Relaxed structures from a DFT study of Rh(CH2CHCH2)3 adsorbed on Rh(111) precovered with 5.7 CO per nm²

They can include metastable forms and reference structures, such as a clean host or a free molecule. Learned potentials proposed many of the starting structures, and made any amorphous part.

A slab (C18H15O9Rh101), relaxed in rev-vdW-DF2 with the first 50 atoms held:
143
Lattice="13.4753 0 0 -6.7377 11.67 0 0 0 27.5" pbc="T T F"
Rh 0 1.556 6
Rh 2.695 1.556 6
Rh 5.39 1.556 6
Rh 8.085 1.556 6
Rh 10.78 1.556 6
Rh -1.347 3.89 6
Rh 1.348 3.89 6
Rh 4.043 3.89 6
Rh 6.738 3.89 6
Rh 9.433 3.89 6
Rh -2.695 6.224 6
Rh 0 6.224 6
Rh 2.695 6.224 6
Rh 5.39 6.224 6
Rh 8.085 6.224 6
Rh -4.043 8.558 6
Rh -1.347 8.558 6
Rh 1.348 8.558 6
Rh 4.043 8.558 6
Rh 6.738 8.558 6
Rh -5.39 10.892 6
Rh -2.695 10.892 6
Rh 0 10.892 6
Rh 2.695 10.892 6
Rh 5.39 10.892 6
Rh 1.348 0.778 8.2
Rh 4.043 0.778 8.2
Rh 6.738 0.778 8.2
Rh 9.433 0.778 8.2
Rh 12.128 0.778 8.2
Rh 0 3.112 8.2
Rh 2.695 3.112 8.2
Rh 5.39 3.112 8.2
Rh 8.085 3.112 8.2
Rh 10.78 3.112 8.2
Rh -1.347 5.446 8.2
Rh 1.348 5.446 8.2
Rh 4.043 5.446 8.2
Rh 6.738 5.446 8.2
Rh 9.433 5.446 8.2
Rh -2.695 7.78 8.2
Rh 0 7.78 8.2
Rh 2.695 7.78 8.2
Rh 5.39 7.78 8.2
Rh 8.085 7.78 8.2
Rh -4.043 10.114 8.2
Rh -1.347 10.114 8.2
Rh 1.348 10.114 8.2
Rh 4.043 10.114 8.2
Rh 6.738 10.114 8.2
Rh 10.775 0.007 10.343
Rh 8.079 4.671 10.349
Rh -0.002 0.022 10.413
Rh 2.696 0.013 10.365
Rh 5.386 0.001 10.362
Rh 8.074 0.008 10.39
Rh 1.338 2.343 10.384
Rh 4.042 2.329 10.37
Rh 6.735 2.328 10.356
Rh 9.43 2.329 10.373
Rh 12.122 2.334 10.365
Rh -2.697 4.67 10.364
Rh 0.006 4.678 10.358
Rh 2.679 4.66 10.388
Rh 5.385 4.663 10.372
Rh -4.032 6.999 10.355
Rh -1.346 7.009 10.368
Rh 1.343 7 10.358
Rh 4.038 7 10.368
Rh 6.736 6.991 10.352
Rh -5.394 9.341 10.364
Rh -2.696 9.337 10.354
Rh -0.001 9.335 10.383
Rh 2.694 9.335 10.372
Rh 5.391 9.341 10.359
Rh 10.771 1.513 12.5
Rh -1.356 3.899 12.549
Rh -4.094 8.553 12.524
Rh 4.104 8.583 12.539
Rh 6.733 8.577 12.528
Rh 2.672 1.532 12.571
Rh 5.389 1.581 12.594
Rh 1.276 3.875 12.609
Rh 6.763 3.898 12.576
Rh 9.435 3.892 12.586
Rh 0.028 6.236 12.569
Rh 2.707 6.232 12.644
Rh 8.05 6.26 12.572
Rh -1.404 8.535 12.614
Rh -5.419 10.876 12.577
Rh -2.716 10.877 12.588
Rh 2.697 10.89 12.588
Rh 5.398 10.883 12.577
Rh -0.036 1.569 12.739
Rh 8.087 1.589 12.68
Rh 4.012 3.902 12.652
Rh -2.712 6.232 12.695
Rh 5.388 6.219 12.693
Rh 1.363 8.567 12.653
Rh -0.019 10.873 12.702
C 4.057 2.335 13.98
C 10.736 4.599 13.993
C 6.929 5.359 14.016
C 1.336 7.014 14.035
C 3.977 5.471 14.09
C 1.441 10.102 14.062
C -1.445 10.837 14.14
C -2.065 7.454 14.163
C 8.056 1.781 14.515
H 3.905 8.545 14.638
C 0.987 3.738 14.715
H -4.055 9.114 14.75
C -0.617 1.78 14.809
C 0.691 2.323 14.787
Rh 6.712 9.912 14.812
H 1.523 1.662 15.043
H 12.007 2.446 14.978
H 0.163 4.407 14.995
H 12.744 0.763 15.18
O 3.998 2.213 15.164
H 1.945 4.04 15.15
O 10.782 4.461 15.175
O 6.982 5.31 15.201
O 1.235 6.952 15.213
O 1.544 10.156 15.243
O 3.987 5.48 15.275
O -2.039 7.515 15.337
C 4.731 8.831 15.319
O -1.527 10.841 15.313
H 4.077 10.891 15.336
H -4.296 11.473 15.338
C -4.778 9.389 15.53
H 7.833 7.407 15.611
O 8.05 1.885 15.663
C 4.738 10.154 15.802
H 5.115 7.988 15.897
C -4.931 10.751 15.854
C 7.795 8.417 16.019
C 5.71 10.559 16.734
H -5.296 11.056 16.834
H 7.403 8.488 17.035
H 5.763 11.608 17.028
H 6.084 9.854 17.476
